First-principles data

When gaseous SiCl(OMe)3 (name: chlorotrimethoxysilane) is calculated with binary-encounter-Bethe (BEB) theory on G0W0 levels//ωB97X-D3(BJ) (remark: this method missed its lab check), the peak total electron-impact ionization cross section is 19.8 Å².